Computed values

Calculations on gaseous CoF2Cl⁺ (sextet, cation of: chlorodifluorocobalt) with ωB97X-D3(BJ) (remark: a ground state's spin is unsure) yield a charge on the Co atom from Hirshfeld population analysis (HPA) of 0.88 e, a q_Hirshfeld per F atom of -0.13 e, a charge on the Cl atom from Hirshfeld population analysis (HPA) of 0.38 e, a Hirshfeld Nα − Nβ for the Co atom of 3.17, an integrated spin density on each F atom (Hirshfeld partitioning) of 0.37 and a Hirshfeld Nα − Nβ for the Cl atom of 1.09.

Calculations on one Li atom on free-standing monolayer 1T-PtSe2 with one Se vacancy in the upper face with HSE06+rVV10 on r2SCAN+rVV10 geometries (remark: not checked against measurements) yield an activation energy for passing through the sheet from above, starting from the landing site of 1.15 eV and an out-of-plane diffusion barrier across the sheet from the bottom side, from the landing site of 1.02 eV.

Calculations on the intermediate in the aqueous cleavage of the Ge-O bond of GeH(GeH3)2-OH (a cluster model of germanium) by H2O2 (keeping its O-O bond) (3 further explicit waters, etchant at 1 mol/L, associative path; at this point: adduct) with ωB97M-V/SMD//B3LYP-D4 yield a Ge(central)–O(leaving) Wiberg index of 0.48, an IAO atomic charge at the Ge centre of 0.57 e and an IAO partial charge of the leaving oxygen atom of -0.90 e.

With r2SCAN meta-GGA, we obtain for F interstitial in amorphous In-Ga-Zn-O (In:Ga:Zn = 2:1:1) (charge -1, as a fluoride ion, with F bonded to In at 2.15 Å, Zn at 2.23 Å, In at 2.24 Å) (remark: a learned potential made the glass) a highest harmonic vibrational frequency of the defect atoms (host fixed) of 372 cm⁻¹ and a Bader partial charge on that fluorine of -0.80 e.